{"formula": "reactant complex (RC) for the ligand-exchange reaction SiH₂Cl₂ + AlCl₃ → SiHCl₃ + AlHCl₂ in the gas phase", "case": "singlet state", "xc": "ωB97M-V//ωB97X-D3(BJ)", "remark": "not checked against measurements", "relative enthalpy at 298 K (vs. separated reactants) [kJ/mol]": -43.8}
{"formula": "the gas-phase dissociative electron attachment e⁻ + CF2ICF2I → CF2I⁻ + CF2I", "case": "parent molecule: tetrafluoro-1,2-diiodoethane", "xc": "r2SCAN-D4//ωB97X-D3(BJ)", "remark": "not checked against measurements", "thermochemical onset at 0 K [eV]": 0.96}
{"formula": "Li interstitial in a-Ta₃N₅", "case": "charge state +1, E_F at midgap, averaged over the lowest-energy site of each cell", "xc": "HSE06 on r2SCAN geometries", "remark": "not checked against measurements; a learned potential made the glass", "formation energy with μ_Li set to the energy of an isolated Li atom [eV]": -4.45}
{"formula": "H2O adsorbed on Si-terminated C49-TiSi2(021) (axes a < c < b)", "xc": "detailed balance with unit sticking on optB88-vdW//rev-vdW-DF2", "remark": "the same calculation in rev-vdW-DF2 missed its lab check on binding energies", "log10(k_des/s⁻¹) at 200 °C": 11.6, "log10(k_des/s⁻¹) at 300 °C": 12.2, "log10(k_des/s⁻¹) at 400 °C": 12.5}
{"formula": "FeB-type titanium monoboride", "xc": "PBEsol", "remark": "not checked against measurements", "ballistic conductance per unit area across the (001) plane [×10¹⁵ S/m²]": 0.567, "ballistic conductance per unit area across the (100) plane [×10¹⁵ S/m²]": 0.524, "ballistic conductance per unit area across the (010) plane [×10¹⁵ S/m²]": 1.04, "ballistic conductance per unit area across the (110) plane [×10¹⁵ S/m²]": 0.955, "ballistic conductance per unit area across the (101) plane [×10¹⁵ S/m²]": 0.544, "ballistic conductance per unit area across the (011) plane [×10¹⁵ S/m²]": 0.909}
{"formula": "one Re atom on free-standing pristine monolayer 1H-TaS2", "case": "at the transition state for passing through", "xc": "rev-vdW-DF2", "atom–sheet distance, measured from the sheet's mid-plane [Å]": 0.26, "Bader charge of Re [e]": 0.35, "Hirshfeld moment on Re [μB]": 0.00, "net spin moment [μB]": 0, "distance of closest approach between Re and S atoms [Å]": 2.31, "distance of closest approach between Re and Ta atoms [Å]": 2.47}
{"formula": "m-hafnium(IV) oxide", "case": "Moᵢ, N↑ − N↓ equivalent to 0 μB at q = +6 and 1 μB at q = +5", "xc": "HISS", "remark": "an unsure charge correction; such values missed their lab check", "FWHM at 0 K of the luminescence from electron capture by a centre of charge +6 [eV]": 0.53}
{"formula": "gas-phase dissociative electron attachment e⁻ + AcOnBu → CH3CH2CH2CH2OCO + CH3⁻", "case": "parent molecule: butyl acetate", "xc": "PBE0-D3(BJ)//ωB97X-D3(BJ)", "remark": "not checked against measurements", "thermochemical onset at 0 K [eV]": 4.00}
{"formula": "SiC", "sg": "F-43m", "case": "(111) surface, 20.1 Å slab, relaxed in the 1×1 cell, cut between atomic planes 1.89 Å apart, with Si outermost on one side and C on the other, on the side cut with C outermost, for the outermost C atom", "xc": "r²SCAN", "remark": "may depend on the slab's thickness", "atomic displacement along the outward surface normal from the bulk-truncated position [Å]": -0.16, "lateral displacement relative to the bulk-terminated position [Å]": 0.00, "net Bader charge [e]": -2.20, "shortest carbon-silicon distance [Å]": 1.827, "atomic magnetic moment [μB]": 0.43}
{"formula": "Cl-terminated Si(001)-(2×1) except at the reaction site", "case": "reaction SiH2Cl2(g) → SiHCl2* + H* (dissociative adsorption) at the two atoms of one dimer (bare Si and bare Si), in-plane supercell area 2.36 nm²", "xc": "transition-state theory on HSE06-D3(BJ)//r2SCAN+rVV10 with a ωB97M-V cluster correction", "remark": "r2SCAN+rVV10 missed its lab check on barriers", "log10 k_ads→TS (k in s⁻¹) at 800 °C": 9.7, "log10 k_ads→TS (k in s⁻¹) at 1000 °C": 10.1}
{"formula": "gas-phase reaction GeF3Cl → GeF3 + Cl", "xc": "CCSD(T)//PBE0-D3(BJ)", "bond dissociation energy at 298 K (as an enthalpy) [kJ/mol]": 395.8}
{"formula": "gas-phase dissociative ionization e⁻ + GeH2(NHMe2) → GeH(NHMe2)⁺ + H + 2 e⁻", "xc": "r2SCAN-D4//ωB97X-D3(BJ)", "remark": "not checked against measurements", "thermochemical onset at 0 K [eV]": 9.18}
{"formula": "SiH2(NHtBu)2 adsorbed on bare InP(110)", "case": "non-dissociative adsorption, θ = 0.68 nm⁻²", "xc": "r2SCAN+rVV10", "remark": "this method missed its lab check", "binding energy to the surface (negative if bound) [eV]": -1.34}
{"formula": "gas-phase reaction Cu(dmamp)2 → Cu(dmamp) + dmamp", "case": "dmamp: 1-dimethylamino-2-methyl-2-propoxo", "xc": "a collision-limit estimate on PBE0-D3(BJ)", "remark": "not checked against measurements", "upper bound on log10(k∞/s⁻¹) at 200 °C": -16.8, "upper bound on log10(k∞/s⁻¹) at 300 °C": -10.0, "upper bound on log10(k∞/s⁻¹) at 400 °C": -5.3}
{"formula": "fluorinated bixbyite In₂O₃(111) with 3.4 F/nm²", "case": "reaction In* + 3 F* + 2 HNMe2(g) → In vacancy + InF(NMe2)2(g) + 2 HF(g) at a top In atom (originally bonded to 3 O and 3 F), 1.78 nm² slab cell", "xc": "HSE06-D3(BJ)//r2SCAN+rVV10", "remark": "r2SCAN+rVV10 missed its lab check on which materials etch", "ΔE_rxn per atom removed (overall reaction) [eV]": 7.01}
{"formula": "Ge(100)-(2×1):H with one H bonded to each Ge of every dimer", "case": "band of the Ge-H stretch of GeH bonded to three Ge (4 modes per cell) at the reacting site before the step Ge-H* + Hf(NMe2)4 → Ge-Hf(NMe2)3* + HNMe2, 1.3 nm² per periodic cell", "xc": "rev-vdW-DF2", "remark": "not checked against measurements", "IR intensity per cell with the field normal to the surface [km/mol]": 100}